PBEsol+D3 gives aluminum indium nitride (AlIn3N4) [#221] (remark: doubtful: it includes the strain energy of another functional's geometry) an excess enthalpy over a mechanical mixture of Fm-3m AlN and Fm-3m InN of 174.1 meV atom⁻¹.
PET-OMat-S (machine-learned potential) predicts that aluminum indium nitride (AlInN2) [#123] has an excess enthalpy over a mechanical mixture of Fm-3m AlN and Fm-3m InN of 292.7 meV atom⁻¹.